crystal & space group & method & result \\
\hline
Ti2Ni3Zn & P4/mmm & r2SCAN & formation energy -0.3 eV/atom \\
KCr₂HfO₈ & #12 & r2SCAN+U & calculated band gap with spin-orbit coupling 0.07 eV \\
C₁₉H₁₄Au₂Cl₂NP & #2 & r2SCAN+rVV10 & mean Bader basin volume (N) 15.8 Å³; mean Bader basin volume (H) 6.3 Å³; mean Bader basin volume (Au) 29.9 Å³; mean Bader basin volume (C) 11.4 Å³; mean Bader basin volume (P) 9.1 Å³; mean Bader basin volume (Cl) 32.7 Å³ \\
CaAg6Ga2 & P4/mmm & r2SCAN & mean Bader basin volume (Ca) 14.7 Å³; mean Bader basin volume (Ag) 19.2 Å³; mean Bader basin volume (Ga) 20.3 Å³ \\
Ag2BeSnS4 & I-42m & r2SCAN & band centre from the valence band top (filled shells, S 3p) -3.31 eV \\
Li5Mn2Fe3O10 & P-1 & r2SCAN+U shifted to the HSE06 gap & calculated onset above band gap 0.14 eV; onset of direct absorption at 10 per μm 3.88 eV; direct absorption at 589 nm 0.00 per μm; efficiency of an ideal solar cell 0.5 μm thick by direct absorption 7.1 % \\
Ti₂MoTc₃ & #123 & r2SCAN & interband ε2 (3 eV) 32; interband ε2 (5 eV) 16 \\
La₂NIBr₂ & #12 & r2SCAN+rVV10 & electron mass (along b) 1.2 m_e; electron mass (at 4° from [10−1]) 4.0 m_e; electron mass (at 20° from [101]) 7.3 m_e \\